Calculated properties

K2CaHfSe4 in P2/m, Sr-for-K substitution (Sr(K)) (site 2 of 2), on 1 of 8 sublattice sites | HSE06 (remark: doubtful: it includes the strain energy of another functional's geometry) | substitution energy -1.06 eV
MgYAu2 in P6_3/mmc, Cd-for-Mg substitution (Cd(Mg)), on 1 of 8 sublattice sites | HSE06 | substitution energy 0.38 eV
Ca2Ir4InGe3 in C222, Co substituting for Ir (site 1 of 3), 1 in 12 | PBEsol | substitution energy 0.61 eV
La3PbC in R-3m, Al-for-Pb substitution (Al(Pb)), on 1 of 7 sublattice sites | PBEsol | substitution energy 1.24 eV
dinickel germanide in P6_3/mmc, Zr-for-Ni substitution (Zr(Ni)) (14-fold site), on 1 of 24 sublattice sites | MACE-MPA-0 (machine-learned potential) | substitution energy -0.36 eV
Sr5MgZn2 in Fmmm, La substituting for Sr (9-fold site), 1 in 20 | PBEsol | substitution energy 0.27 eV
Mg3Pt12Bi in P4/mmm, Ag-for-Pt substitution (Ag(Pt)) (site 3 of 5), on 1 of 24 sublattice sites | HSE06 | substitution energy 0.62 eV
Mg2IrAl3 in R-3m, Ag substituting for Ir, 1 in 8 | LDA (remark: doubtful: it includes the strain energy of another functional's geometry) | substitution energy 1.94 eV
V2W2CN3 in Fmm2, P-for-N substitution (P(N)) (next to 4 V and 2 W), on 1 of 9 sublattice sites | r²SCAN | substitution energy 2.46 eV
B3Si in Imma, Rh-for-Si substitution (Rh(Si)) (site 1 of 2), on 1 of 8 sublattice sites | MACE-MPA-0 (machine-learned potential) | substitution energy 0.27 eV
InGa5PSb5 in P3m1, Zn-for-Ga substitution (Zn(Ga)) (site 1 of 5), on 1 of 20 sublattice sites | SevenNet-l3i5 (machine-learned potential) | substitution energy 0.04 eV
Ti4NbC4 in I4/m, B substituting for C, 1 in 16 | SevenNet-0 (machine-learned potential) | substitution energy 0.95 eV
ordered IrIn0.2Al0.8 in P4/mmm, Cd-for-In substitution (Cd(In)), on 1 of 4 sublattice sites | PET-MAD-S 1.6 (machine-learned potential) | substitution energy 0.29 eV
Cs2InF5 in P4/mmm, Sr-for-Cs substitution (Sr(Cs)), on 1 of 8 sublattice sites | TM (remark: doubtful: it includes the strain energy of another functional's geometry) | substitution energy -0.21 eV
Cr3Si-type V3Pt, Ga-for-Pt substitution (Ga(Pt)), on 1 of 8 sublattice sites | PBEsol | substitution energy 0.57 eV
In3Ga2AlSb6 in P-4m2, Cd-for-Ga substitution (Cd(Ga)), on 1 of 4 sublattice sites | mBEEF (remark: doubtful: it includes the strain energy of another functional's geometry) | substitution energy 0.52 eV
L12 Ni3Ge, Nb-for-Ge substitution (Nb(Ge)), on 1 of 8 sublattice sites | PET-OMat-S (machine-learned potential) | substitution energy 0.20 eV
Ba2Nb5O9 in P4/mmm, N substituting for O (site 4 of 4), 1 in 18 | SevenNet-l3i5 (machine-learned potential) | substitution energy 2.61 eV
K3Ag2F7 in Ccce, Zn-for-Ag substitution (Zn(Ag)), on 1 of 4 sublattice sites | vdW-DF2 (remark: doubtful: it includes the strain energy of another functional's geometry) | substitution energy -3.71 eV
Hf6Zr2N in Fm-3m, Mo-for-Hf substitution (Mo(Hf)), on 1 of 24 sublattice sites | r²SCAN | substitution energy 1.08 eV
Ba6Pt2PdAu in R3, Mn-for-Pt substitution (Mn(Pt)) (site 1 of 2), on 1 of 6 sublattice sites | optPBE-vdW (remark: doubtful: it includes the strain energy of another functional's geometry) | substitution energy 3.60 eV
Mg2Au9Ag in P4/mmm, Cd-for-Mg substitution (Cd(Mg)), on 1 of 4 sublattice sites | MACE-MPA-0 (machine-learned potential) | substitution energy 1.09 eV
HfRh6Si4 in P-6m2, Ru substituting for Rh (5-fold site), 1 in 18 | PBEsol | substitution energy 0.60 eV
cuprous nitrate in R-3c, Cd-for-Cu substitution (Cd(Cu)), on 1 of 8 sublattice sites | r²SCAN | substitution energy -0.49 eV
lithium permanganate in Cmcm, Na-for-Li substitution (Na(Li)), on 1 of 8 sublattice sites | HSE06 | substitution energy 0.19 eV
chalcopyrite zinc tin antimonide, Ta-for-Sn substitution (Ta(Sn)), on 1 of 8 sublattice sites | AM05 (remark: doubtful: it includes the strain energy of another functional's geometry) | substitution energy 2.56 eV
ordered GeS0.125Se0.875 in Pm, Br-for-Se substitution (Br(Se)) (site 3 of 5), on 1 of 14 sublattice sites | PET-OMAD-S (machine-learned potential) (remark: doubtful: it includes the strain energy of another functional's geometry) | substitution energy -0.03 eV
bridgmanite (magnesium metasilicate), Te-for-Mg substitution (Te(Mg)), on 1 of 8 sublattice sites | HSE06 | substitution energy 10.87 eV
GaBP2 in Pmc2_1, Ge-for-Ga substitution (Ge(Ga)), on 1 of 8 sublattice sites | HSE06 | substitution energy 1.75 eV
ordered In0.125Ga0.5Al0.375P in P-42m, Ge-for-P substitution (Ge(P)) (next to 1 Al, 2 Ga and 1 In), on 1 of 16 sublattice sites | mBEEF (remark: doubtful: it includes the strain energy of another functional's geometry) | substitution energy 1.93 eV
Sc7Cl12 in R-3, Y substituting for Sc (6-fold site), 1 in 14 | SevenNet-0 (machine-learned potential) | substitution energy -0.27 eV
monoclinic WO3 in P21/c, Re substituting for W (site 1 of 2), 1 in 8 | WC (remark: doubtful: it includes the strain energy of another functional's geometry) | substitution energy 2.06 eV